Simulation summary

According to ωB97M-V//ωB97X-D3(BJ), the Si(CH2)(CH3)3 + CHF3 abstraction channel of the gas-phase Si(CH3)4 + CF3 reaction has an Eckart tunneling coefficient of the highest-lying transition state at 100 °C of 8.4, an Eckart tunneling coefficient of the highest-lying transition state at 200 °C of 3.7, an Eckart tunneling coefficient of the highest-lying transition state at 300 °C of 2.4 and an Eckart tunneling coefficient of the highest-lying transition state at 400 °C of 1.9.
At the PBEsol ΔSCF on r2SCAN geometries level, the complex formed by a Cl-on-O substitution and a Cl-on-O substitution (ClO–ClO) in cuprite (Cu2O) (charge -2, atom: Cu with 1 O at 2.09 Å and 6 Cu at 2.41 to 2.69 Å, bonded to the defect's own Cu) (remark: such values missed their lab check, which had only other elements) shows a Cu 2p core-electron binding energy shift (ΔCEBE) relative to the pristine lattice of -1.07 eV.
At the r2SCAN+rVV10 level, a lone Nb adatom on the bare (001) facet of tetragonal W2N (isotypic with β-Mo2N) (adsorption only, no surface reaction) (remark: this method missed its lab check; rests on an intact structure that is metastable against reacting with the surface; the slab's magnetism may be an artefact; the surface is metastable, as it has a lower form) shows an E_bind vs. free atom (> 0 if bound) of 5.63 eV.
At the r2SCAN+rVV10 level, Y/W co-doped orthorhombic Pbcn HfO2 with 6.25% Y and 3.12% W on the cation sites (fully relaxed Hf29Y2WO64 supercell, one special quasi-random structure) shows an ECN(O) of 2.8 and an average first-shell bond length of O of 2.074 Å.